Calculated properties

Formula & Space group & Case & Functional & Result \\
\hline
ordered PtGe$_{0.25}$Si$_{0.75}$ & Pmn2$_{1}$, No. 31 & biaxially strained by +3.6% in the (010) plane & DFT (PBEsol) & volume per atom 15.8 Å³ per atom \\
ordered Cd$_{0.75}$Zn$_{0.25}$Se & P3m1, No. 156 & -2.25% equibiaxial strain in (0001), other strain components zero & DFT (PBE) & average electron effective mass 0.08 m_e \\
Si-II & - & biaxially strained by +2% in the (001) plane & GFN1-xTB (tight binding) & N(E) within ~0.2 eV of E$_{F}$ 0.538 states/eV per atom; average Fermi velocity 8.089 10⁵ m/s; strain energy 4.065 meV/atom; mean in-plane stress (negative in compression) 2.042 GPa \\
RuPtAg$_{2}$Al$_{8}$ & C2, No. 5 & - & PET-OMat-S (machine-learned potential) & Voigt–Reuss–Hill shear modulus 19.98 GPa; modulus of elasticity (Hill average) 56.39 GPa \\